crystal & system & theory & remark & normal component of the electric field within the film (negative if directed against the polarisation) [MV/cm] \\
\hline
a shorted capacitor of wurtzite Al0.67Sc0.33N (0001) between Al(111) electrodes & 8 cation planes thick, ordered alloy with zigzag chains of the rarer cation, fcc Al strained to fit the film, abrupt single-domain model, with 2/3 N added for each outermost cation at its top interface, polarized toward the top interface & LDA on r2SCAN+rVV10 geometries & not checked against measurements; an electrode reconstructed & 0.0 \\
a shorted capacitor of polar (Pca21) Hf0.5Zr0.5O2 (111) between Ru(0001) electrodes & 6 cation planes thick, ordered alloy, hcp Ru strained to fit the film, abrupt single-domain model, polarization counted from cubic fluorite, with La in place of all the outermost cations and 1/2 O removed for each outermost cation at its top interface, polarized toward the top interface & LDA on r2SCAN+rVV10 geometries & not checked against measurements & 2.8 \\
a shorted capacitor of wurtzite Al0.67Sc0.33N (0001) between Al-ended CoAl(001) electrodes & 8 cation planes thick, ordered alloy with zigzag chains of the rarer cation, CsCl-type CoAl strained to fit the film, abrupt single-domain model & r2SCAN+rVV10 & not checked against measurements; sensitive to spin & 5.2 \\
a shorted capacitor of wurtzite Al0.67Sc0.33N (0001) between Pt(111) electrodes & 8 cation planes thick, ordered alloy with zigzag chains of the rarer cation, at -2% biaxial strain, fcc Pt strained to fit the film, abrupt single-domain model & r2SCAN+rVV10 & not checked against measurements & 2.3 \\
short-circuited capacitor of tetragonal P4mm BaTiO₃(001) with TiN(001) electrodes & 17 cation planes thick, ending in TiO2, rock-salt TiN strained to fit the film, abrupt single-domain model & LDA on r2SCAN+rVV10 geometries & not checked against measurements; the electrode is strained by up to 6.1%; carriers spilled into the film in r2SCAN+rVV10, so barriers and fields reflect a pinned band edge, not the interface & -0.6 \\
short-circuited capacitor of tetragonal P4mm BaTiO₃(001) with TiC(001) electrodes & 16 cation planes thick, ending in TiO2 below and BaO above, rock-salt TiC strained to fit the film, abrupt single-domain model, polarized away from the top interface & TASK on r2SCAN+rVV10 geometries & not checked against measurements; the electrode is strained by up to 8.2%; sensitive to the k-mesh; carriers spilled into the film in r2SCAN+rVV10, so barriers and fields reflect a pinned band edge, not the interface & 0.1 \\
a shorted capacitor of polar (Pca21) Hf0.5Zr0.5O2 (001) between Ti-ended TiN(111) electrodes & 8 cation planes thick, ordered alloy, rock-salt TiN strained to fit the film, abrupt single-domain model, polarization counted from cubic fluorite & LDA on r2SCAN+rVV10 geometries & not checked against measurements; the film became distorted at an interface & -1.5 \\
capacitor at V = 0 (film: wurtzite AlN (0001), both electrodes: NiSi₂ (001) with Si termination) & monodomain film of 8 cation layers, NiSi₂ in the fluorite structure strained to match it, abrupt interfaces & PBEsol on r2SCAN+rVV10 geometries & not checked against measurements; an electrode reconstructed & 3.8 \\
tetragonal P4mm PbTiO₃(001) ferroelectric capacitor with V(001) electrodes under short-circuit boundary conditions & single-domain PbO-terminated slab, 17 cation layers thick, bcc V constrained to the slab's in-plane lattice, abrupt contacts & RPBE on r2SCAN+rVV10 geometries & not checked against measurements; the electrode is strained by up to 7.9%; carriers spilled into the film in r2SCAN+rVV10, so barriers and fields reflect a pinned band edge, not the interface & 0.1 \\
capacitor at V = 0 (film: wurtzite AlN (0001), both electrodes: TiN (111) with N termination) & 8 cation layers thick, rock-salt TiN strained to match the film, abrupt interfaces, single domain & TASK on r2SCAN+rVV10 geometries & not checked against measurements; an electrode reconstructed; sensitive to the k-mesh & 3.0 \\
short-circuited Ir/o-Hf₀.₅Zr₀.₅O₂/Ir heterostructure (polar Pca2_1 phase, all layers (001)-oriented) & film thickness 8 cation planes, chemically ordered alloy, face-centered cubic iridium strained in-plane to match the film, atomically sharp interfaces, single-domain state, P measured from cubic fluorite & RPBE on r2SCAN+rVV10 geometries & not checked against measurements; the electrode is strained by up to 7.4%; an electrode reconstructed & 2.6 \\
FE BaTiO₃ (tetragonal, P4mm, (001) orientation) between the Ir-terminated faces of two IrAl(001) electrodes shorted together & 16 cation planes thick, ending in TiO2 below and BaO above, CsCl-type IrAl strained to fit the film, abrupt single-domain model, polarized away from the top interface & PBEsol on r2SCAN+rVV10 geometries & not checked against measurements; the electrode is strained by up to 6.2%; carriers spilled into the film in r2SCAN+rVV10, so barriers and fields reflect a pinned band edge, not the interface & 0.3 \\
a shorted capacitor of wurtzite AlN (0001) between Ir(111) electrodes & 8 cation planes thick, fcc Ir strained to fit the film, abrupt single-domain model & TASK on r2SCAN+rVV10 geometries & not checked against measurements & 1.2 \\
shorted metal-insulator-metal capacitor with NiAl(110) electrodes and a wurtzite GaN(0001) dielectric & single-domain film of 8 cation layers, abrupt interfaces, CsCl-type NiAl coherently strained to the film & r2SCAN+rVV10 & not checked against measurements; a band edge is near the Fermi level in r2SCAN+rVV10, so carriers may spill into the film & 4.7 \\
capacitor at V = 0 (film: wurtzite Al₀.₇₅Sc₀.₂₅N (0001), both electrodes: NiSi₂ (111) with Si termination) & 8 cation planes thick, ordered alloy with zigzag chains of the rarer cation, fluorite-type NiSi2 strained to fit the film, abrupt single-domain model & PBEsol on r2SCAN+rVV10 geometries & not checked against measurements & -0.6 \\
short-circuited W(110)/Hf₀.₅Zr₀.₅O₂(001)/W(110) capacitor with a polar Pca2_1 film & 8 cation planes thick, ordered alloy, bcc W strained to fit the film, abrupt single-domain model, polarization counted from cubic fluorite, with 1/2 O added and 1/2 H added for each outermost cation at its top interface, polarized toward the top interface & PBEsol on r2SCAN+rVV10 geometries & not checked against measurements & 0.5 \\
a shorted capacitor of tetragonal (P4mm) BaTiO3 (001) between Rh-ended RhAl(001) electrodes & 16 cation planes thick, ending in TiO2 below and BaO above, CsCl-type RhAl strained to fit the film, abrupt single-domain model, polarized toward the top interface & LDA on r2SCAN+rVV10 geometries & not checked against measurements; the electrode is strained by up to 5.7%; a band edge may be pinned at the Fermi level & 0.4 \\
short-circuited TaC(111)/ZrO₂(001)/TaC(111) capacitor with a polar Pca2_1 film and Ta-terminated electrodes & 8 cation layers, rock-salt TaC strained to match the film, abrupt interfaces, single domain, polarization referenced to cubic fluorite & r2SCAN+rVV10 & not checked against measurements & 3.2 \\
WZ GaN(0001) between Zr-terminated ZrB₂(0001) plates with no voltage across them & single-domain film of 8 cation layers, abrupt interfaces, AlB₂-type ZrB₂ coherently strained to the film & PBEsol on r2SCAN+rVV10 geometries & not checked against measurements; carriers spilled into the film in r2SCAN+rVV10, so barriers and fields reflect a pinned band edge, not the interface & 7.6 \\
short-circuited Pt(111)/ZrO₂(001)/Pt(111) capacitor with a polar Pca2_1 film & 8 cation layers thick, fcc Pt strained to match the film, abrupt interfaces, single domain, polarization referenced to cubic fluorite & LDA on r2SCAN+rVV10 geometries & not checked against measurements; the electrode is strained by up to 5.3%; an electrode reconstructed & 0.5 \\
short-circuited W(110)/ZrO₂(001)/W(110) capacitor with a polar Pca2_1 film & abrupt single-domain model, 8 cation planes across the film, bcc W lattice-matched to the film by strain, cubic fluorite as the polarization reference & TASK on r2SCAN+rVV10 geometries & not checked against measurements & 0.9 \\
short-circuited Mo(110)/Hf₀.₅Zr₀.₅O₂(001)/Mo(110) capacitor with a polar Pca2_1 film & ordered-alloy slab of 8 cation planes, bcc Mo strained to fit the slab, abrupt single-domain approximation, all terminating cations at the upper interface exchanged for Al with 1/2 O taken out there for each, downward polarization with respect to cubic fluorite & r2SCAN+rVV10 & not checked against measurements & -7.0 \\
a shorted capacitor of polar (Pca21) Hf0.5Zr0.5O2 (001) between Al(110) electrodes & 8 cation planes thick, ordered alloy, fcc Al strained to fit the film, abrupt single-domain model, polarization counted from cubic fluorite & RPBE on r2SCAN+rVV10 geometries & not checked against measurements; the electrode is strained by up to 6.9%; an electrode reconstructed & 1.7 \\
capacitor at V = 0 (film: wurtzite Al₀.₆₇Sc₀.₃₃N (0001), both electrodes: TiN (111) with Ti termination) & single-domain film of 8 cation layers, zigzag-chain ordering of the minority cation, abrupt interfaces, rocksalt TiN coherently strained to the film & PBEsol on r2SCAN+rVV10 geometries & not checked against measurements; the electrode is strained by up to 5.6% & 5.4 \\
shorted metal-insulator-metal capacitor with CoAl(110) electrodes and a wurtzite GaN(0001) dielectric & single-domain film of 8 cation layers, abrupt interfaces, CsCl-type CoAl coherently strained to the film & PBEsol on r2SCAN+rVV10 geometries & not checked against measurements; sensitive to spin & 4.1 \\
short-circuited Cu(111)/HfO₂(001)/Cu(111) capacitor with a polar Pca2_1 film & 8 cation layers thick, fcc Cu strained to match the film, abrupt interfaces, single domain, polarization referenced to cubic fluorite & RPBE on r2SCAN+rVV10 geometries & not checked against measurements; the electrode is strained by up to 5.3% & 1.3 \\
shorted SrVO₃(001)/BaTiO₃(001)/SrVO₃(001) MFM stack (tetragonal P4mm ferroelectric, SrO electrode termination) & monodomain ferroelectric of 17 cation planes with TiO₂ terminations, cubic-perovskite-type SrVO₃ epitaxially strained to it, atomically sharp interfaces & LDA on r2SCAN+rVV10 geometries & not checked against measurements; sensitive to spin; carriers spilled into the film in r2SCAN+rVV10, so barriers and fields reflect a pinned band edge, not the interface & -1.6 \\
short-circuited Al/o-HfO₂/Al heterostructure (polar Pca2_1 phase, all layers (111)-oriented) & 6 cation layers thick, fcc Al strained to match the film, abrupt interfaces, single domain, polarization referenced to cubic fluorite & PBEsol on r2SCAN+rVV10 geometries & not checked against measurements & 1.1 \\
a shorted capacitor of wurtzite AlN (0001) between Pt(111) electrodes & 10 cation planes thick, fcc Pt strained to fit the film, abrupt single-domain model & r2SCAN+rVV10 & not checked against measurements; an electrode reconstructed & 0.2 \\
a shorted capacitor of polar (Pca21) HfO2 (001) between SrO-ended SrVO3(001) electrodes & 8 cation planes thick, cubic perovskite SrVO3 strained to fit the film, abrupt single-domain model, polarization counted from cubic fluorite & r2SCAN+rVV10 & not checked against measurements; the electrode is strained by up to 7.2%; sensitive to spin & 2.9 \\
a shorted capacitor of tetragonal (P4mm) BaTiO3 (001) between V(001) electrodes & 16 cation planes thick, ending in TiO2 below and BaO above, bcc V strained to fit the film, abrupt single-domain model, polarized away from the top interface & LDA on r2SCAN+rVV10 geometries & not checked against measurements; the electrode is strained by up to 5.9%; carriers spilled into the film in r2SCAN+rVV10, so barriers and fields reflect a pinned band edge, not the interface & 1.2 \\
a shorted capacitor of wurtzite Al0.75Sc0.25N (0001) between N-ended TaN(111) electrodes & 8 cation planes thick, ordered alloy with zigzag chains of the rarer cation, rock-salt TaN strained to fit the film, abrupt single-domain model & PBEsol on r2SCAN+rVV10 geometries & not checked against measurements; an electrode reconstructed & 2.2 \\